Simulation summary

hydroxylated α-cristobalite SiO2(101) (single silanols, 4.9 OH/nm²), C atom (in C8H24N4Ta; bonded to 3 H and N; one of 8 alike) of the adsorbed product of the step O-H* + Ta(NMe2)5 → O-Ta(NMe2)4* + HNMe2, coverage = 0.61/nm2 by PBEsol ΔSCF on r²SCAN+rVV10 geometries (remark: not checked against measurements; the product may have lower forms) → core-level C 1s binding-energy shift (relative to C bonded to 3 H and N in gaseous Ta(NMe2)5) 0.43 eV